r²SCAN run on a-InGaZnO4 at a low density of 5.53 g/cm³, O atom (bonded to 1 In, 1 Ga and 1 Zn; to 2 In, 1 Ga and 1 Zn without the defect; 2.95 Å from the defect) at an O vacancy (charge +2; the missing O was bonded to 1 In and 2 Ga; nearest metals In at 2.3 Å, Ga at 2.5 Å, Zn at 2.9 Å, Ga at 3.1 Å and Ga at 3.5 Å) (remark: such values missed their lab check; a learned potential made the glass) finished: nuclear quadrupole coupling constant C_Q of ¹⁷O = 3.98 MHz, quadrupole asymmetry parameter η = 0.29
HSE06 on r2SCAN geometries run on amorphous mixed oxide of indium, gallium and zinc in the atomic proportions 5:1:3, O atom (bonded to 1 In and 2 Zn; 3.34 Å from the defect) at an O vacancy holding one H (charge -1; as H on metal; the missing O was bonded to 1 Ga and 2 Zn; nearest metals In at 1.6 Å, In at 1.8 Å, Zn at 1.9 Å, Zn at 3.5 Å and In at 3.6 Å) (remark: such values missed their lab check; a learned potential made the glass; it may ionize in a larger cell; metals trap two of the electrons, and in HSE06 such forms are almost never as stable as charge +1) finished: nuclear quadrupole coupling constant C_Q of ¹⁷O = 2.80 MHz
HSE06 on r2SCAN geometries run on gallium zinc oxide (amorphous, 1 Ga per 1 Zn), O atom (bonded to 2 Ga and 1 Zn; to 2 Ga and 2 Zn without the defect; 2.59 Å from the defect) at an O vacancy holding two H (charge 0; as two H on metals; the missing O was bonded to 2 Ga and 1 Zn; nearest metals Ga at 1.8 Å, Zn at 1.9 Å, Ga at 2.2 Å, Zn at 3.2 Å and Ga at 3.2 Å) (remark: such values missed their lab check; a learned potential made the glass) finished: nuclear quadrupole coupling constant C_Q of ¹⁷O = 4.72 MHz
HSE06 on r2SCAN geometries run on gallium zinc oxide (amorphous, 2 Ga per 1 Zn), O atom (bonded to 3 Ga; 3.82 Å from the defect) at an O vacancy (charge +2; the missing O was bonded to 3 Ga; nearest metals Ga at 2.0 Å, Ga at 2.2 Å, Ga at 2.4 Å, Zn at 3.1 Å and Ga at 3.1 Å) (remark: such values missed their lab check; a learned potential made the glass) finished: nuclear quadrupole coupling constant C_Q of ¹⁷O = 6.51 MHz